[PBEsol on HSE06 geometries] monoclinic HfO2 (P2_1/c, #14), Ba-Li pair (Ba_{Hf}–Li_{i}), charge 0, spin 1/2, about C1 symmetry, nucleus: O with 1 Li at 1.96 Å, 2 Hf at 2.00 to 2.09 Å, 1 O at 2.06 Å and 1 Ba at 2.51 Å, 2.06 Å from the atom with the most spin (remark: this charge is never the stable one): ¹⁷O A_iso = -49.7 MHz, ¹⁷O dipolar hyperfine coupling T (A∥ = a_iso + 2T) = -57.4 MHz, nuclear quadrupole coupling constant of ¹⁷O = -4.54 MHz, Voronoi spin population of the atom = 0.353 electrons
[r²SCAN on HSE06 geometries] α-Al2O3 (R-3c), interstitial Ir, charge 0, spin 1/2, about C1 symmetry, nucleus: O with 4 Al at 1.90 to 2.00 Å and 1 Ir at 2.48 Å, 2.48 Å from the atom with the most spin (remark: this charge is never the stable one; in a test radical the isotropic part was over 25% off the all-electron value): ¹⁷O A_iso = -53.8 MHz, ¹⁷O dipolar hyperfine coupling T (A∥ = a_iso + 2T) = -8.57 MHz